According to DFT-r2SCAN, LaRhF₆ in No. 148 has a calculated least direct gap of 2.66 eV. At the r2SCAN+rVV10 level, Ba₂SrSn₂Sb₄ in No. 12 shows a formation energy of -0.80 eV/atom. According to DFT-r2SCAN, GdLu₇O₁₂ in No. 24 has a mean Bader basin volume (Gd) of 14.9 Å³, a mean Bader basin volume (Lu) of 12.3 Å³ and a mean Bader basin volume (O) of 15.1 Å³. At the DFT-r2SCAN level, Mg₄MnB₁₀ in No. 191 (remark: metallic, and in good metals electrons carry most of the heat) shows a bulk over shear modulus of 1.24, a longitudinal sound speed of 10.3 km/s, a transverse sound speed of 6.41 km/s, a mean sound speed of 7.07 km/s, a Debye temperature of 1003 K and a minimum lattice thermal conductivity of 2.9 W/(m K). At the r2SCAN+rVV10 level, K₈HI₄Br₃ in No. 166 shows an energy above hull of 26 meV/atom, a cohesive energy of 2.85 eV/atom, a density of 2.92 g/cm³ and a formation energy with spin-orbit coupling of -1.593 eV/atom. According to DFT-r2SCAN, Ca2BiInO6 in R-3 has a formation energy of -2.13 eV/atom. At the DFT-r2SCAN level, InGaSn₆ in No. 123 shows an electrons per atom (filled shells, In 5s) of 1.4, a band centre from the Fermi level (filled shells, In 5s) of -4.46 eV, an electrons per atom (filled shells, In 5p) of 1.7, a band centre from the Fermi level (filled shells, In 5p) of -4.30 eV, an electrons per atom (filled shells, Ga 4s) of 1.6 and a band centre from the Fermi level (filled shells, Ga 4s) of -4.95 eV. At the r2SCAN+U level, SrFe₂(SO₃)₄ in No. 10 shows a field gradient Vzz (Sr) of 3.05 ×10²¹ V/m², a field gradient's asymmetry (Sr) of 0.41, a quadrupole coupling size (Sr) of 22.5 MHz and a highest NQR line (Sr) of 3.70 MHz. According to DFT-HSE06, K2PbI4 in Cmmm has a calculated band gap of 3.68 eV. According to r2SCAN+U, Na₂CoCl₄ in No. 62 has a largest spin moment within a sphere of 2.59 μB and a best other order less best altermagnet of -0.4 meV per magnetic atom. According to r2SCAN+rVV10, Rb₆Sn₂S₇ in No. 19 has a calculated least direct gap with spin-orbit coupling of 2.62 eV. According to r2SCAN+rVV10, Rb2K3NpS6 in C2/m has a formation energy of -1.30 eV/atom.